* formation of Rh(N(CH3)2)Cl2 and SiH3Cl from RhCl3 and SiH3N(CH3)2 by gas-phase ligand exchange: ωB97X-D3(BJ) (remark: a ground state's spin is unsure) ΔS‡ at 298 K and 1 bar, singlet, vs. separated reactants -208.2 J/(mol K), change in zero-point energy from the separated reactants to the singlet-path transition state 8.2 kJ/mol
* zinc-blende ZnS (F-43m), B on Zn's site: hybrid DFT (HSE06) (remark: this method missed its lab check) highest stable defect charge state 1 e, lowest stable charge state -1 e
* amorphous InGaZnO4 with 6.9 OH per nm², band of the rock of CH3 bonded to C (mixed with the twist of CH2 bonded to C and Zn; the lower in wavenumber of 2 such; 2 modes per cell) at the reacting site after the step O-H* + ZnEt2 → O-ZnEt* + C2H6, 1.2 nm² cell: rev-vdW-DF2 (remark: such values missed their lab check in r2SCAN+rVV10; one small patch, and a learned potential made the glass; the product may have lower forms) intensity-weighted centroid of the harmonic frequencies 930 cm^-1
* CuCl2(001), reaction Cu* + Cl* + Htfac(g) → Cu(tfac)* + HCl(g) (tfac = trifluoroacetylacetonate) at a top Cu atom (originally bonded to 4 Cl), 1.67 nm² cell: RPBE//r2SCAN+rVV10 (remark: not checked against measurements; a lower magnetic state may exist; its electronic state is in doubt) energy of reaction for ligand uptake 1.27 eV
* adsorbed Al(CH<sub>3</sub>)<sub>2</sub>Cl on the Al-terminated (001) surface of θ-CuAl<sub>2</sub> with a hexafluoroacetylacetonate (hfac) precoverage of 2.2 per nm², 1.83 nm² cell, hfac: hexafluoroacetylacetonate: r2SCAN+rVV10//rev-vdW-DF2 (remark: the same calculation in rev-vdW-DF2 missed its lab check on clean surfaces; the layer rearranges into a lower form than its reference; the layer has a lower arrangement that the search missed; the search may have missed a lower arrangement of the layer) E<sub>ads</sub> (negative if bound) -1.23 eV
* gaseous Fe(CO)4(SMe2), name: tetracarbonyl(dimethyl sulfide)iron: G0W0@ωB97X-D3(BJ)//ωB97X-D3(BJ) (remark: not checked against measurements) binding energy of occupied level 7 counted down from the HOMO, degenerate levels counted once 14.1 eV, binding energy of occupied level 8 counted down from the HOMO, degenerate levels counted once 14.2 eV, binding energy of occupied level 9 counted down from the HOMO, degenerate levels counted once 15.0 eV, binding energy of occupied level 10 counted down from the HOMO, degenerate levels counted once 15.2 eV, binding energy of occupied level 11 counted down from the HOMO, degenerate levels counted once 15.7 eV, binding energy of occupied level 12 counted down from the HOMO, degenerate levels counted once 15.8 eV
* cubic CoAl (#221), under uniaxial strain perpendicular to (100), in-plane lattice parameters fixed: DFT (r2SCAN) small-strain constrained modulus 348 GPa
* V_O–H complex near the a-HfO<sub>2</sub>/a-InGaZnO<sub>4</sub> interface, at a depth of 2.0 Å in amorphous InGaZnO<sub>4</sub> from interface 2: hybrid DFT (HSE06) (remark: one site in one model; a metastable level; the glass itself may hold the carrier; the passivant doesn't stay bonded at the defect; its depth differs with its charge; this method missed its lab check) (+2/+1) charge transition level above the VBM of amorphous InGaZnO<sub>4</sub> 2.22 eV
* diamond (C), vanadium substitutional, spin state with total moment 1 μB for defect charge 0 and 2 μB for defect charge -1: DD-r2SCAN ΔQ (0/-1) 0.24 amu^½ Å, ΔR<sub>max</sub> between charge states 0 and -1 0.02 Å
* zincblende Si<sub>0.5</sub>Ge<sub>0.5</sub>, Se<sub>Si</sub> center, an ordered alloy, charge +1, spin 1/2, about Td symmetry, nucleus: Ge with 4 Si at 2.40 Å, 3.93 Å from the atom with the most spin, mean of 12 alike: r2SCAN on HSE06 geometries (remark: the isotropic part lacks core polarization) ⁷³Ge Fermi contact hyperfine interaction -2.10 MHz, ⁷³Ge axial hyperfine parameter b (defined by A∥ = a + 2b) -0.12 MHz
* initially clean Rh(100) after adsorption of 13.9 N atoms per nm², reaction 1/2 N2(g) → N(surface), 1.15 nm² supercell: r2SCAN+rVV10 (remark: this method missed its lab check; a rebuilt layer, which a real surface needn't reach; its electronic state is in doubt; r2SCAN+rVV10's magnetism here may be an artefact) ΔE<sub>r</sub> averaged over coverage from 0 to this value 0.04 eV, ΔE<sub>r</sub> averaged over the coverage interval starting at 10.5 nm⁻² and ending at this coverage 0.73 eV
* Pt(111) (clean surface), reacted NF3 (split into FN (on Pt) and 2 × F (on Pt)), coverage 0.94 × 10¹⁴ cm⁻²: r2SCAN on r2SCAN+rVV10 geometries (remark: other products may be lower) work function after adsorption 6.49 eV
* wurtzite GaN, Al<sub>Ga</sub>-Be<sub>Ga</sub> associate, spin state with total moment 1 μB for defect charge 0 and 0 μB for defect charge -1: r2SCAN + one-dimensional multiphonon theory with HSE06 coupling (remark: one charge would lose its carrier to a band; such values missed their lab check badly, and real capture can be far faster) direct multiphonon-emission cross section for conduction-band electron capture at 300 K, q = 0 7.4e-24 cm²
* TiSi (Pnma), Be migration by the vacancy mechanism, on Si's site, paired with a vacancy of Si, axes b < c < a, rich limits set by the pure elements or spontaneous vacancies, ignoring other compounds: optB86b-vdW on r2SCAN geometries (remark: the same calculation in r2SCAN missed its lab check; diffusion in real samples may be far faster) activation energy for diffusion including vacancy formation in the titanium-rich limit 3.94 eV, activation energy for diffusion including vacancy formation in the silicon-rich limit 5.48 eV
* baddeleyite-type HfO<sub>2</sub>, Nb<sub>Hf</sub>-F<sub>i</sub> associate, charge -1, spin 1/2, about C1 symmetry, nucleus: Hf with 7 O at 2.04 to 2.26 Å, 3.44 Å from the atom with the most spin: PBEsol on HSE06 geometries (remark: hardly checked against measurements for such a metal; the isotropic part lacks core polarization) isotropic hyperfine coupling constant of ¹⁷⁷Hf 15.7 MHz, ¹⁷⁷Hf anisotropic hyperfine parameter b (A∥ = a + 2b) -0.43 MHz
* loss of the N(CH<sub>3</sub>)<sub>2</sub> ligand from Al(N(CH<sub>3</sub>)<sub>2</sub>)F<sub>2</sub>* to form AlF<sub>2</sub>* and N(CH<sub>3</sub>)<sub>2</sub>* on the Al-terminated (10-11) surface of Ni<sub>2</sub>Al<sub>3</sub>: harmonic transition-state theory on optB88-vdW//rev-vdW-DF2 (remark: the same calculation in rev-vdW-DF2 missed its lab check on barriers; the barrier may be far too high, as the path may not begin at the reactant's lowest pose) log10 of the rate constant of the forward reaction in s⁻¹ at 200 °C 1.6, log10 of the rate constant of the forward reaction in s⁻¹ at 300 °C 3.6, log10 of the rate constant of the forward reaction in s⁻¹ at 400 °C 5.0, log10 of the reverse rate constant in s⁻¹ at 300 °C, per site at unit coverages 6.9, base-10 logarithm of the reactive sticking coefficient at 300 °C 0.0